Nb2C in P42/mnm | MVS | calculated bandgap: 0.00 eV; vs experimental value: NbC0.5 (alloy, orthorhombic): band gap = 0 eV (a metal, no gap)
WRuNi2 in P4/mmm | r2SCAN meta-GGA | ΔHf: -0.01 eV/atom
KAgHfF6 in P312 | r2SCAN meta-GGA | V/N: 18.3 Å³/atom
Li2TeIBr5 in Cm, under uniaxial strain of +1% in the [100] direction | HSE06+D3 | V/N: 30.1 Å³/atom
Cd2InAl3O8 in R-3m | DFT-LDA | calculated min. direct gap: 2.156 eV
ZrAuZn in P63/mmc | HSE06 hybrid DFT | ΔHf: -0.50 eV/atom
YNi3Cu2 in P6/mmm, biaxial ε∥ = -0.75%, (0001) plane | r2SCAN meta-GGA | unit cell dimension a: 4.871 angstrom | c lattice constant: 3.945 angstrom | calculated density: 8.032 g/cc | mean NN distance: 2.487 angstrom | minimum first-shell coordination distance d_min of Ni: 2.422 angstrom | maximum first-shell Ni–neighbour separation r_max: 2.436 angstrom
Mg3CdB8 in P6/mmm | r2SCAN meta-GGA | density of electronic states g(E) within roughly 0.4 eV on either side of the Fermi level: 0.200 states/eV per atom | maximum phonon frequency at Γ (simulation cell): 765.9 cm⁻¹ | ΔH_mix relative to MgB2 (P6/mmm) and CdB2 (P6/mmm): 9.736 meV atom⁻¹
WVSi2 in P4mm | r2SCAN meta-GGA | V/N: 13.4 Å³/atom
CaMgAuAl in Cmc21 | r2SCAN meta-GGA | calculated bandgap: 0.00 eV
Hf3ZrN3 in R3m | OFR2 (remark: doubtful: it includes the strain energy of another functional's geometry) | ΔHf: -1.71 eV/atom
La3Zn2Ga in P4/mmm, biaxial ε∥ = -1.5%, (100) plane | HSE06 hybrid DFT | V/N: 26.7 Å³/atom
Rb2InBi in Cmcm, with the lattice vectors of Rb2AuBi | HSE06 hybrid DFT | calculated bandgap: 0.00 eV
InGa3P4 in Amm2 | DFT (PBEsol) | calculated bandgap: 0.89 eV
ZrTiAl6 in P4/mmm | MACE-MPA-0 (machine-learned potential) | C44: 78.83 GPa | Poisson's ratio (Voigt–Reuss–Hill average): 0.256 | longitudinal wave velocity of the polycrystalline aggregate: 7.196 km s⁻¹ | vt (polycrystal): 4.119 km s⁻¹ | θD^el: 536.8 K
PbGeO4 in P21/c | WC | Voigt–Reuss–Hill shear modulus: 76.21 GPa | isotropic Young's modulus in the Voigt–Reuss–Hill (VRH) scheme: 199.5 GPa | maximum phonon frequency at Γ (simulation cell): 674.1 cm⁻¹ | Poisson's ratio (Voigt–Reuss–Hill average): 0.309 | longitudinal wave velocity of the polycrystalline aggregate: 5.653 km s⁻¹ | vt (polycrystal): 2.974 km s⁻¹
PtPdTe3S in Cm | r²SCAN+D3(BJ) | unit cell dimension a: 6.839 angstrom | lattice parameter b: 3.945 angstrom | c lattice constant: 10.02 angstrom | calculated density: 8.805 g/cc | mean NN distance: 2.628 angstrom | mean separation ⟨d⟩ between sulfur and its 3 closest neighbors: 2.540 angstrom
Cs2MoF5 in P4/mmm, -1.5% biaxial strain in the (001) plane | r²SCANh (remark: not the ground state) | net magnetization: 0.38 Bohr magnetons per atom
PtNiGe2Si2 in R-3m, under uniaxial strain of -1.2% in the [0001] direction | HISS | V/N: 15.3 Å³/atom
YAlN2 in P3m1, under uniaxial strain of -1.5% in the [1-100] direction | DFT-LDA | strain energy per atom: 1.251 meV atom⁻¹ | uniaxial stress (tension positive): -1.947 GPa
ZrNbMn2 in P4/mmm | r2SCAN meta-GGA | V/N: 15.1 Å³/atom
In2Ga2P3As in R3m | HISS | calculated bandgap: 1.54 eV
HfZrTa4 in F-43m | r2SCAN meta-GGA | unit cell dimension a: 7.830 angstrom | calculated density: 13.74 g/cc | mean NN distance: 2.927 angstrom
GaAl3N2P2 in Pm, under uniaxial strain of +3% in the [001] direction | revM06 | calculated bandgap: 2.84 eV